Calculated properties

PBEsol run on OH-terminated α-cristobalite SiO2(101) with 4.9 single Si-OH groups per nm², band of the O-H stretch of weakly hydrogen-bonded OH bonded to Si (one mode per cell) at the reacting site after the step O-H* + Mo(NMe2)4 → O-Mo(NMe2)3* + HNMe2, 1.6 nm² surface cell (remark: not checked against measurements; the product may have lower forms; rough, from few k-points) finished: infrared intensity (per cell, summed over both in-plane directions) = 480 km/mol